Calculations on a shorted capacitor of polar (Pca21) Hf0.5Zr0.5O2 (001) between Ti-ended TiN(111) electrodes (8 cation planes thick, ordered alloy, rock-salt TiN strained to fit the film, abrupt single-domain model, polarization counted from cubic fluorite) with PBEsol on r²SCAN+rVV10 geometries (remark: the same calculation in HSE06 missed its lab check; the film became distorted at an interface) yield a Φn (P pointing away from the interface) of 0.78 eV and an electron injection barrier at the electrode to which the polarization points of 0.31 eV.
With r²SCAN+rVV10, we obtain for a short-circuited Mo(110)/wurtzite Al0.67Sc0.33N(0001)/Mo(110) capacitor (8 cation planes thick, ordered alloy with zigzag chains of the rarer cation, bcc Mo strained to fit the film, abrupt single-domain model, with Sc in place of all the outermost cations at its top interface, polarized away from the top interface) (remark: the same calculation in HSE06 missed its lab check; carriers spilled into the film in r2SCAN+rVV10, so barriers and fields reflect a pinned band edge, not the interface) a Φn (P pointing away from the interface) of -0.47 eV, an electron injection barrier at the electrode to which the polarization points of 1.61 eV, a Schottky barrier for holes ΦBp (P away from the contact) of 3.95 eV and an EF − EV at the interface that the polarisation points towards of 1.87 eV.